Simulation summary

1. Mn₃Fe₃Ga₂ (space group Pmmm): r²SCAN largest local moment 3.41 μB, magnetisation μ_0M 0.00 T, modulus of the electron spin polarization P(E_F) 0.00 %, energy of the lowest non-ferromagnetic order relative to the ferromagnetic state -14 meV per magnetic atom
2. CsTi₅O₈ (space group P1): r²SCAN largest local moment 0.66 μB, magnetisation μ_0M 0.00 T, energy of the lowest non-ferromagnetic order relative to the ferromagnetic state -7 meV per magnetic atom